First-principles data

Within r²SCAN, monoclinic Ca$_{4}$Rh$_{3}$ (space group C2/c) is found to have a single-crystal elastic constant C44 of 24.1 GPa, a single-crystal elastic constant C55 of 27.9 GPa, a single-crystal elastic constant C66 of 19.9 GPa, a single-crystal elastic constant C15 of 0.9 GPa, a single-crystal elastic constant C25 of -6.6 GPa and a single-crystal elastic constant C35 of 8.0 GPa.

Within r2SCAN+rVV10, monoclinic Sn$_{6}$TeSe$_{3}$S$_{2}$ (space group C2/m) is found to have a single-crystal elastic constant C11 of 83.1 GPa, a single-crystal elastic constant C12 of 18.9 GPa, a single-crystal elastic constant C13 of 20.8 GPa, a single-crystal elastic constant C22 of 75.3 GPa, a single-crystal elastic constant C23 of 40.8 GPa and a single-crystal elastic constant C33 of 54.5 GPa.

monoclinic Ag$_{2}$AsS$_{2}$ (space group C2/m) was studied in r²SCAN, where its minimum arsenic–sulfur bond distance d$_{min}$ equals 2.22 Å and its minimum silver–sulfur bond distance d$_{min}$ equals 2.49 Å.

monoclinic Ta$_{2}$PtSe$_{2}$S$_{4}$ (space group C2/m) was studied in r2SCAN+rVV10, where its N_5d(E$_{F}$) of Pt in states/(eV·Pt atom) equals 0.11, its N_5d(E$_{F}$) of Ta in states/(eV·Ta atom) equals 0.28, its N_4p(E$_{F}$) of Se in states/(eV·Se atom) equals 0.092 and its N_3p(E$_{F}$) of S in states/(eV·S atom) equals 0.043.

Within r2SCAN+rVV10, monoclinic C$_{10}$H$_{15}$NO$_{2}$S (space group P2$_{1}$) is found to have a single-crystal elastic constant C44 of 8.9 GPa, a single-crystal elastic constant C55 of 2.8 GPa, a single-crystal elastic constant C66 of 4.5 GPa, a single-crystal elastic constant C15 of 0.4 GPa, a single-crystal elastic constant C25 of -1.0 GPa and a single-crystal elastic constant C35 of -2.3 GPa.

Tl2In2CrCl6 (space group C2/m) was studied in HSE06, where its largest absolute integrated magnetization in any Cr atomic sphere equals 3.46 Bohr magnetons.

Within r2SCAN+rVV10, tetragonal SrCuTe$_{2}$Se$_{4}$ (space group I-42m) is found to have a number of electrons in occupied 4p states per Se atom of 4.7 and a Se 4p-band center vs. E$_{F}$ (occupied states) of -3.03 eV.

Within r²SCAN, Sc3CuGa2 (space group P-3m1) is found to have a mean Sc Bader volume of 11.9 Å^3, a mean Cu Bader volume of 21.7 Å^3 and a mean Ga Bader volume of 25.7 Å^3.

Within r2SCAN+U, BaMnNpO5 (space group C2/c) is found to have a main component V$_{zz}$ of the EFG tensor at Ba of 19.6 ×10²¹ V/m², a η of the EFG at Ba of 0.18, a magnitude of C$_{Q}$(Ba) of 112 MHz, a highest Ba NQR frequency of 56.1 MHz, a main component V$_{zz}$ of the EFG tensor at Mn of 2.45 ×10²¹ V/m² and a η of the EFG at Mn of 0.23.

Within r2SCAN+rVV10, monoclinic Li$_{2}$Pb$_{2}$O$_{3}$ (space group P2$_{1}$/c) is found to have an electron effective mass along [010] of 0.48 m_e, an effective mass of electrons at an angle of 12° to the crystallographic c axis of 0.79 m_e and an electron mass in a direction 12° away from the perpendicular to the b–c plane of 1.3 m_e.

Within r²SCAN, tetragonal Zr$_{2}$FePt$_{9}$ (space group P4/mmm) is found to have an average QTAIM charge of Zr of 1.96 e, an average QTAIM charge of Fe of 1.05 e and an average QTAIM charge of Pt of -0.55 e.

The 119Sn Mössbauer effect in orthorhombic YCuSnSe$_{3}$ (space group Cmcm) was studied in r²SCAN, where its Sn IS vs. CaSnO$_{3}$ or SnO$_{2}$ equals 3.96 mm/s, its Sn Mössbauer ΔE$_{Q}$ equals 0.33 mm/s, its main component V$_{zz}$ of the EFG tensor at Sn equals -3.92 ×10²¹ V/m² and its η of the EFG at Sn equals 0.24.

Within r²SCAN, tetragonal IrPdIn$_{2}$ (space group P4/mmm) is found to have a minimum iridium–indium bond distance d$_{min}$ of 2.81 Å and a minimum palladium–indium bond distance d$_{min}$ of 2.81 Å.

Within r²SCAN, rhombohedral Rb$_{2}$YZn$_{3}$F$_{12}$ (space group R-3m) is found to have an unscreened free-carrier plasma energy ħω_p of 1.37 eV, a lowest of the three principal unscreened plasma energies of 0.08 eV, a first (lowest) plasmon energy of 1.46 eV, an energy width of the transparent range above the plasmon of 7.99 eV, a solar-weighted absorptance of an optically thick sample of 81 % and a visible light transmittance of a 10 nm film of 97 %.

Within r²SCAN, PrCd (space group Pm-3m) is found to have a non-4f contribution to the total magnetic moment of 0.51 μB per formula unit, a magnetization μ₀M without 4f moments of 0.10 T and a percent spin polarization at the Fermi level excluding 4f moments of 31.

monoclinic BaAl$_{2}$SnS$_{6}$ (space group C2/c) was studied in r2SCAN+rVV10, where its B/G ratio equals 2.38, its speed of longitudinal sound waves equals 4.94 km s⁻¹, its transverse wave speed c$_{T}$ equals 2.56 km s⁻¹, its Debye velocity equals 2.87 km s⁻¹, its T$_{D}$ equals 298 K and its κ$_{L}$,min equals 0.68 W m-1 K-1.